Simulation summary

Within r2SCAN+rVV10 shifted to the HSE06 gap, monoclinic Na2OsBr6 in No. 14 is found to have an index of refraction at 589 nm along a principal axis tilted 10° from a of 1.95, a b-axis refractive index at 589 nm of 2.32 and a n at 589 nm along the indicatrix axis 22° from the crystallographic c axis of 2.35.

monoclinic Y6SiSe2S3 in No. 12 was studied in r2SCAN meta-GGA, where its absorption cross section per particle volume (C_abs/V) for a small sphere immersed in water, 400 to 700 nm equals 23 μm²/μm³ and its absorption cross section per particle volume (C_abs/V) for a small sphere immersed in water, 700 to 1350 nm equals 22 μm²/μm³.

SbAs in P213 was studied in r2SCAN+rVV10, where its energy above the convex hull equals 50 meV per atom, its E_coh equals 2.89 eV per atom, its density ρ equals 5.80 g/cc and its formation energy per atom including spin-orbit coupling equals 0.043 eV per atom. Measurements on SbAs (allemontite, R-3m) find a density of 6.2 g/cm³.

monoclinic Na4MgSi2Te6 in No. 5 was studied in r2SCAN+rVV10, where its energy separation ΔE to the next valence band equals 0.01 eV.

Within r2SCAN meta-GGA, orthorhombic ordered Ni2Sb0.5As0.5 in No. 74 is found to have an antimony electric field gradient (V_zz) of 17.3 ×10²¹ V/m², an EFG asymmetry (Sb) of 0.49, a magnitude of e²qQ/h at the Sb site of 227 MHz, a highest nuclear quadrupole resonance frequency of antimony of 65.2 MHz, an arsenic electric field gradient (V_zz) of -9.96 ×10²¹ V/m² and an EFG asymmetry (As) of 0.93.

Within r2SCAN shifted to the HSE06 gap, rhombohedral K2Cd(SeO3)2 in No. 166 is found to have a direct absorption onset at α = 1 μm⁻¹ of 5.68 eV, a theoretical absorption threshold measured from the band-gap energy of 0.21 eV, a direct absorption onset at α = 10 μm⁻¹ of 5.80 eV, an absorption coefficient at 589 nm from direct transitions of 0.00 per μm and an ideal solar cell efficiency η (thickness L = 0.5 μm, direct absorption) of 0.0 %.

orthorhombic TlP5 in No. 26 was studied in r2SCAN meta-GGA, where its elastic constant C44 equals 12.7 GPa, its elastic constant C55 equals 16.1 GPa and its elastic constant C66 equals 3.6 GPa.

TlZrS2F in P21/m was studied in HSE06 hybrid DFT, where its theoretical energy band gap equals 1.9 eV.

monoclinic Sr6TiRu2O12 in No. 12 was studied in r2SCAN meta-GGA, where its magnitude of e²qQ/h at the Ru site equals 133 MHz and its highest nuclear quadrupole resonance frequency of ruthenium equals 39.3 MHz.

Within r2SCAN meta-GGA, monoclinic ZrTa5C6 in No. 12 is found to have an elastic constant C46 of 44.2 GPa.

rhombohedral Tl3La3HfS8 in No. 166 was studied in r2SCAN+rVV10, where its heat of formation equals -1.7 eV per atom.

orthorhombic Mg6Sn2Ge in No. 71 was studied in r2SCAN meta-GGA, where its elastic constant C44 equals 42.4 GPa, its elastic constant C55 equals 35.9 GPa and its elastic constant C66 equals 40.8 GPa.

Within r2SCAN meta-GGA, W3Mo in Fm-3m is found to have a theoretical energy band gap of 0.0 eV.

CsLuNiO3 in Cmcm was studied in r2SCAN+U, where its theoretical energy band gap equals 2.3 eV.

orthorhombic Ti2MoAl3 in No. 65 was studied in r2SCAN meta-GGA, where its titanium electric field gradient (V_zz) equals 2.46 ×10²¹ V/m², its EFG asymmetry (Ti) equals 0.02, its magnitude of e²qQ/h at the Ti site equals 14.7 MHz, its highest nuclear quadrupole resonance frequency of titanium equals 3.15 MHz, its molybdenum electric field gradient (V_zz) equals -0.63 ×10²¹ V/m² and its EFG asymmetry (Mo) equals 0.03.

Na2SeI6 in R-3 was studied in r2SCAN+rVV10, where its n-type DOS effective mass equals 5.6 m0, its effective conduction band density of states (300 K) equals 3.3e+20 cm⁻³, its energy separation between the two lowest conduction bands equals 0.00 eV, its valence-band hole effective mass equals 2.3 m0, its density-of-states mass m_d* for holes equals 9.5 m0 and its valence-band effective DOS at 300 K equals 7.3e+20 cm⁻³.